Computed values

platinum in Fm-3m, substitutional Sc solute on the Pt site at a coherent (111) twin boundary; DFT (r2SCAN) (remark: this method missed its lab check); change in the fault energy per 1% of sites (estimated for a dilute random solution) -5.0 mJ/m²
(La, Ga) co-substituted perovskite CaTiO3 (2 La on Ca sites and 2 Ga on Ti sites per 8 formula units), one quasi-random cell, stress-free, space group Pm, pseudocubic axes a ≤ b ≤ c, single domain at 0 K and fixed strain; r2SCAN+rVV10 with PBEsol's Born charges and ε∞ (remark: this method missed its lab check; the perovskite cell's tilts and polarity may come from its cation order; functionals disagree over twofold along one direction; the cell is polar, so this may be a frozen ferroelectric's response; r2SCAN+rVV10 overestimates undoped CaTiO3's permittivity); lowest principal static permittivity 76.3; middle principal static permittivity 254; highest principal static permittivity 272
wurtzite AlN in P63mc, C on N's site next to interstitial H, charge +1, spin 1/2, about Cs symmetry, nucleus: N with 4 Al at 1.87 to 1.90 Å, 3.03 Å from the atom with the most spin, mean of 2 alike; hybrid DFT (HSE06); principal ¹⁴N hyperfine value (smallest in size) 0.94 MHz; principal ¹⁴N hyperfine value (middle in size) 0.99 MHz; principal ¹⁴N hyperfine value (largest in size) 9.75 MHz; core-polarization part of the isotropic ¹⁴N hyperfine coupling -2.81 MHz
Si(100)-(2×1):H with one H on each dimer atom, etch step (*Si)2(*SiH)SiH + NH3(g) → (*Si)2SiH(NH2) + *SiH2 (NH3 breaking the Si-Si dimer bond), 1.18 nm² cell; ωB97M-V//r2SCAN+rVV10 with a CCSD(T) cluster correction (remark: r2SCAN+rVV10 missed its lab check on barriers); activation barrier (from the adsorbed state) 1.12 eV; transition-state energy (relative to the separated reactants) 0.88 eV; reverse barrier 1.27 eV; overall barrier (largest rise from any state to a later one) 1.12 eV
the gas-phase dissociation SiHClI2⁻ → SiHI2⁻ + Cl; ωB97M-V//ωB97X-D3(BJ) (remark: not checked against measurements); dissociation energy at 0 K 2.94 eV
near-interface W_Hf in an a-HfO2/a-InGa3Zn2O8 stack, 0.6 Å into the amorphous HfO2 from interface 2, at a site bonded to 6 O; TASK (remark: one site in one model; the same calculation in HSE06 missed its lab check); transition level above valence band of amorphous InGa3Zn2O8 (+2/+1) 2.27 eV
Hf (single atom) / free-standing pristine 1L 1T-TiS2; r2SCAN+rVV10 (remark: this method missed its lab check); energy relative to the free atom (at the transition state for passing through) -5.24 eV; energy relative to bulk Hf (at the transition state for passing through) 1.44 eV
the reaction Mo(PhMe)2* + O* → Mo(PhMe)* + cyclo[C(CH3)(O)CHCHCHCHCH]* on Mo(110); r2SCAN+rVV10//rev-vdW-DF2 (remark: the same calculation in rev-vdW-DF2 missed its lab check; the path may rise further; only an estimate, as no saddle converged); activation barrier from the separately adsorbed reactants 1.19 eV
GeCl2I⁻ formation by electron attachment to gas-phase GeCl2I2 with loss of a neutral iodine atom; CCSD(T)//ωB97X-D3(BJ) (remark: not checked against measurements); thermochemical threshold energy at 0 K -1.39 eV
acetic acid adsorbed on bare monoclinic ZrO2(-111), coverage 0.75 per nm², reacted: split into C2H3O2 (on Zr) and H (on O), 1 O-H bond opened; r2SCAN+rVV10 (remark: other products may be lower); reactive adsorption energy from the gas (negative if exothermic) -2.80 eV
gaseous RuO2, name: ruthenium dioxide; B2GP-PLYP-D3(BJ)//ωB97X-D3(BJ); vertical ionization energy 9.78 eV
Ir(111) slab with a p(2×2) array of O adatoms in threefold fcc positions (¼ monolayer), Mo atom (in C5MoO5; bonded to 3 C and 2 O, and to 3 Ir of the surface) of reacted Mo(CO)6 (split into C5MoO5 (on Ir and O) and CO (on Ir)), coverage 0.98 per nm²; PBEsol ΔSCF on r2SCAN+rVV10 geometries (remark: its lab check passed, but had no case like this; its calibration, in a metal, may not carry over; other products may be lower; less sure for a transition metal in a compound); core-level Mo 3d5/2 binding energy (from the Fermi level, calibrated to one measured line) 228.21 eV